First-principles data

Task: estimate the r²SCAN on r²SCAN+rVV10 geometries result for a surface O atom (bonded to H and Hf, and to Al of the adsorbate; level with the adsorbate-free surface's top heavy atom) beside the adsorbed product of the step O-H* + AlCl3 → O-AlCl2* + HCl on amorphous HfO2 with 6.7 OH groups/nm² (coverage 0.84 per nm²) (remark: one small patch, and a learned potential made the glass; the product may have lower forms).
Answer: ground-state QTAIM charge of O -1.46 e and Q_Bader of O (final state, incl. core-hole charge) -0.87 e